Calculated properties

NiPdP4 (P2_1/c)
functional: r2SCAN+rVV10
shear modulus: 107 GPa
Young's modulus: 261 GPa

Zn20Ge2Si18AsN39 (P1)
functional: r2SCAN
shear modulus: 120 GPa